Computed values

SnGe₃O₈ (Immm) by rigid-ion Morse (force field) -> energy of mixing ΔE_mix (reference states: SnO₂ and GeO₂, both in space group P42/mnm) 32.85 meV atom⁻¹